DFT results

aqueous cleavage of the Si-As bond of Si(OH)3-AsH2 (a cluster model of arsenic-doped silicon) by HF, with 3 extra explicit water molecules and 1 M etchant, via an associative route
functional: ωB97M-V/C-PCM//B3LYP-D4
remark: this method missed its lab check
ΔG‡ at 25 °C (maximum rise in G from the reactants or any prior minimum): 64.3 kJ mol⁻¹
log10 of the pseudo-first-order Eyring rate constant per bond in s⁻¹ at 25 °C and 1 mol/L etchant: 1.5